Formula; Space group; Case; Method; Remark; Result
cluster of 6 Ta atoms on TiN(111) where the next N layer is replaced in full by O; -; lowest-energy isomer identified, without surface reaction; GGA-PBEsol; "the same calculation in r2SCAN+rVV10 missed its lab check; a much lower form may have been missed; a larger cell may hold a lower, longer shape; rests on an intact structure that is metastable against reacting with the surface; an idealized termination"; energy to split into supported clusters of 4 and 2 atoms 3.98 eV
splitting of the Si–N linkage of Si(OSiH3)2(NH2)-NHSiH3 (a molecular model of silicon oxynitride) by the OH⁻ anion in aqueous media; -; 3 extra explicit H2O, [etchant] = 1 M, associative pathway; B3LYP-D4/C-PCM; "this method missed its lab check; probably overstates the barrier, as another protonated group would leave first; ωB97M-V's Si-N barriers are far below those from measured etch rates"; rise in G at 25 °C evaluated between the same two points as the ωB97M-V barrier 56.2 kJ/mol
wurtzite GaN; P63mc; Ga on N's site, charge -1, spin 1/2, about Cs symmetry, nucleus: Ga with 3 N at 1.94 to 1.99 Å and 1 Ga at 2.22 Å, 2.22 Å from the atom with the most spin, mean of 2 alike; DD-PBE0 on HSE06 geometries; -; "nuclear quadrupole coupling constant (NQCC) of gallium-69 -19.2 MHz; spin density integrated over the atom's Voronoi cell 0.064 electrons"
polar orthorhombic (Pca21) HfO2 with Si on 6.25% of the cation sites; -; (111) thin film, in-plane biaxial strain +1%, one Hf30Si2O64 quasirandom supercell, homogeneous ferroelectric switching with the path passing through the tetragonal polymorph; r2SCAN+rVV10; the tetragonal structure is distorted; "transition-state cell volume normalized per cation site 33.31 Å^3; theoretical energy band gap (at the transition state) 4.89 eV"
monoclinic HfO2; -; point defect As_Hf, spin state with total moment 1 μB for defect charge -4 and 0 μB for defect charge -5; r²SCAN; "it has rearranged away from the named sites; one charge is never the lowest (negative U); such barriers missed their lab check, and real ones can be far lower"; "Eb,n (classical, CC diagram, q = -4 before capture) 0.00 eV; non-radiative electron-capture barrier by Marcus theory, starting from charge state -4 0.00 eV"
reaction Ni(acac)2* → Ni(acac)* + acac* on Al/Ni-terminated NiAl(110) precovered with 1.8 acac per nm²; -; 1.64 nm² cell, acac: acetylacetonate; harmonic transition-state theory on RPBE//rev-vdW-DF2; "DFT didn't follow the whole path; may be too fast, as any rise to the separated fragments isn't counted; the reactant is unbound in this method, so this means little"; "log10 k_fwd (s⁻¹) at 200 °C 3.4; log10 k_fwd (s⁻¹) at 300 °C 5.0; log10 k_fwd (s⁻¹) at 400 °C 6.2"
gas-phase electron-impact dissociative ionization PO2F + e⁻ → F⁺ + PO2 + 2e⁻; -; -; ωB97M-V//ωB97X-D3(BJ); not checked against measurements; thermochemical reaction threshold ΔE(0 K) 22.58 eV
amorphous sp²-bonded BN; -; one Kr atom, at one cell's lowest site, centred 2.87 Å from the nearest atom of the undisturbed glass, closest contact Kr to N 3.05 Å; PBE0-D3(BJ) on r2SCAN+rVV10 geometries; "not checked against measurements; the glass is a bond-switching model"; solution energy (relative to the free gas, negative if bound) 0.07 eV
a Ge dangling bond (backed by three O) near the interface of GeO2 on Ge(001); -; 3.7 Å into the amorphous GeO2 from interface 2, total charge 0, reaction: Ge-H + HF → Ge-F + H2; r2SCAN + harmonic transition-state theory; "one path at one site in one model; only H's modes are counted; no tunnelling; not checked against measurements"; "hydrogen/deuterium rate ratio of the forward reaction at 125 °C 3.0; hydrogen/deuterium rate ratio of the forward reaction at 400 °C 2.0; hydrogen-to-deuterium isotope effect on the backward reaction rate at 125 °C 1.7; hydrogen-to-deuterium isotope effect on the backward reaction rate at 400 °C 1.8"
AlH3(N(CH3)3) adsorbed on Al-terminated RuAl(100) precovered with 22.3 Ru per nm²; -; A = 1.07 nm²; r2SCAN+rVV10//rev-vdW-DF2; "the same calculation in rev-vdW-DF2 missed its lab check on clean surfaces; a bond is so stretched that an adsorbate may be little more than its pieces; the program warned about an electronic state; a pose with a barely broken bond is lower; an adsorbed state may be short-lived; it may split as it lands; the layer is metastable"; "adsorption energy (negative values indicate binding) -6.05 eV; change in E_ads with respect to the pristine surface (positive = less strongly bound) -3.72 eV"
wurtzite AlN with Zn on 8.33% of the cation sites and Ge on 8.33% of the cation sites; -; stress-free, one quasi-random Al40Zn4Ge4N48 cell, single domain; HSE06; the same calculation in r2SCAN+rVV10 missed its lab check; "piezo coefficient d33 4.9 pm/V; piezo coefficient d31 -2.1 pm/V; piezo coefficient d15 -2.9 pm/V; effective piezoelectric coefficient d33,f of a clamped film along c 3.72 pm/V"
amorphous multicomponent oxide with In, Ga and Zn cations in a mole ratio of 2:1:2; -; "O atom (bonded to 2 In and 2 Zn; 2.88 Å from the defect) at interstitial H (charge -1; as H on metal; nearest metals In at 1.8 Å, In at 2.0 Å, In at 3.0 Å, Ga at 3.0 Å and Zn at 3.2 Å)"; r²SCAN; "such values missed their lab check; a learned potential made the glass; usually not the lowest form at this charge; the sign means little, as η is near 1"; "¹⁷O C_Q 1.36 MHz; EFG tensor asymmetry 0.97"
reaction MoF6(g) + 3 H2O(g) → Mo(s) + 3/2 O2(g) + 6 HF(g); -; -; RPBE//rev-vdW-DF2; this method missed its lab check, putting depositions too far uphill; "ZPE-uncorrected reaction energy (electronic energies only) 8.22 eV; thermodynamic driving force as ΔG of reaction at 200 °C, each gas at 1 bar 5.71 eV; thermodynamic driving force as ΔG of reaction at 300 °C, each gas at 1 bar 5.23 eV; thermodynamic driving force as ΔG of reaction at 400 °C, each gas at 1 bar 4.74 eV"
H-terminated Si(100)-(2×1), one H per surface dimer atom; -; reaction Ru(PhEt)(Et-chd) → Ru(PhEt)* + Et-chd (Ru(PhEt)(Et-chd) = (1-ethyl-1,4-cyclohexadiene)(ethylbenzene)ruthenium), supercell area 1.18 nm², p_gas = 10 Pa; transition-state theory on r2SCAN+rVV10; "this method missed its lab check on sticking probabilities; a lower path may exist; from a constrained structure, not a true saddle; other bonds change too; with estimated vibrations"; "log10 of the net turnover frequency in s⁻¹ at 150 °C, neglecting competing reactions -2.5; log10 of the net turnover frequency in s⁻¹ at 250 °C, neglecting competing reactions -2.8; log10 of the net turnover frequency in s⁻¹ at 350 °C, neglecting competing reactions -3.0; log10 of the net turnover frequency in s⁻¹ at 450 °C, neglecting competing reactions -3.1"
SiBr2 adsorbed on Si-terminated tetragonal MoSi2(112); -; -; detailed balance with unit sticking on rev-vdW-DF2; this method missed its lab check on binding energies; "log10 of the rate constant for desorption in s⁻¹ at 200 °C -5.4; log10 of the rate constant for desorption in s⁻¹ at 300 °C -1.5; log10 of the rate constant for desorption in s⁻¹ at 400 °C 1.2"
Ru(0001)-(2×2) with 0.25 ML of O in hcp sites; -; Mo atom (bonded to 6 F, and to O of the surface) of intact adsorbed MoF6, surface coverage 0.99 nm⁻²; RPBE ΔSCF on r2SCAN+rVV10 geometries; "its lab check passed, but had no case like this; partly dissociated, with a bond stretched by over 18%; its calibration, in a metal, may not carry over; less sure for a transition metal in a compound"; binding energy of the Mo 3d5/2 photoemission line (zero at the Fermi level, calibrated using one measured line) 230.62 eV